First-principles data

## interfacial Mg in the Al(111)/Ti-TiN(111) coincidence interface (Ti-terminated TiN), one solute atom per 0.90 nm², with TiN strained -1.7% and -1.7% to fit a 13:12 surface-cell match at 16.1° rotation
DFT-r2SCAN results
remark: not checked against measurements; an idealized interface, with no sites tried inside the TiN; the fracture surfaces are metastable; the conductor would break within itself first
ΔE_seg (free surface) for a solute moving from a bulk Al substitutional site onto the Al fracture surface, negative if bound: -0.92 eV

## Cu at the Σ5 (210)[001] symmetric tilt grain boundary in fcc Al, one solute atom per 0.89 nm²
DFT-r2SCAN results
remark: not checked against measurements
surface binding energy of the solute relative to a substitutional site in bulk Al, negative for binding, at the most stable site on either fracture surface: -0.19 eV